Calculated properties

r²SCAN with spin–orbit coupling predicts that VNiSi in Pnma has a V orbital moment for magnetization along the b axis of -0.004 μB.
r²SCAN with spin–orbit coupling gives CoPd4Pt3 in C2/m an orbital magnetic moment of cobalt with spins along [1 0 0.91] of 0.065 μB and a Co orbital moment for magnetization along the b axis of 0.073 μB.